DFT results

Calculations on LaPdFeGe2 (lanthanum palladium iron germanide) (space group F222) (-2.4% (001) biaxial strain) with PET-OMat-S (machine-learned potential) yield a strain energy of 6.027 meV/atom and an average in-plane normal stress (+ tensile, − compressive) of -2.052 GPa.